At the r²SCAN+rVV10 level, GaAs(100) with a Dy(10-10) overlayer (remark: this method failed a lab check: work of separation) shows an ideal work of separation of 2.62 J m⁻².